DFT-r2SCAN predicts that AgAsS in Pnma has a mean atomic volume of 23.4 Å³/atom.
DFT-PBEsol gives FrZnI3 in Cmc21 a computed band-gap energy of 2.93 eV.